Calculated properties

Formula	Functional	Remark	Reaction energy relative to isolated adsorbed species, without coadsorbate interactions [eV]
cyclo[CCH2CH2CHCCH2CHCH](ads) + O(ads) → cyclo[CCH2CHCHCCH2CHCH](ads) + OH(ads) on Rh(100)	rev-vdW-DF2	not checked against measurements	-0.23
reaction Al(EtCp)(CH3)* → Al(CH3)* + (EtCp)* on Al/Ru-terminated RuAl(110)	optB88-vdW//rev-vdW-DF2	this method puts whole depositions too far uphill; an adsorbate's ring lies on the surface, and has nearly left its metal	-0.34